First-principles data

Mn7AsP3 (P-6m2) | PBEsol | calculated E_gap 0.00 eV
HfSeH2 (R-3m), sheet, 2 layers | rev-vdW-DF2 | calculated E_gap 0.90 eV
WVNbTa (F-43m) | HSE06 | calculated E_gap 0.00 eV
CdBa2Sb2 (1 0 0) surface (Cmc2_1), d_slab = 7.3 Å | PBEsol | calculated E_gap 0.30 eV
NaCoCaBaN (Imma) | PBEsol+DMFT | calculated E_gap 0.00 eV
RhInO3 perovskite | HSE03 | calculated E_gap 1.97 eV
La4CaN4 (0 0 1) surface (I4/m), d_slab = 7.9 Å | AM05 | calculated E_gap 0.00 eV
CuRh5 (1 1 0) surface (C2/m), d_slab = 13.6 Å | HSE06 | calculated E_gap 0.00 eV
Hf4Sb2AsP (11-20) surface (P-3m1), d_slab = 9.5 Å | r²SCAN+D3(BJ)-ATM | calculated E_gap 0.00 eV
NbNi2Sn, (110) film, about 11 Å thick, with Ge for the outermost Sn | HSE06 | calculated E_gap 0.00 eV
ZnMg3Ca2 (10-10) surface (P6_3/mmc), d_slab = 5.3 Å | PBEsol | calculated E_gap 0.00 eV
IrYGe (0 1 0) surface (Pnma), d_slab = 8.5 Å | HISS | calculated E_gap 0.00 eV
MnCuCs2Cl6 (1 0 0) surface (I4/mmm), d_slab = 14.4 Å | r²SCAN+rVV10 | calculated E_gap 0.00 eV
In3AuCa3Si2 (P-62m) | PBEsol | calculated E_gap 0.00 eV
Ba2GaSnAs (P21/m), (010) surface, 9.2 Å film | HSE06 | calculated E_gap 0.34 eV
MgAs2, (001) film, about 8 Å thick, with P for the outermost As | HISS | calculated E_gap 1.80 eV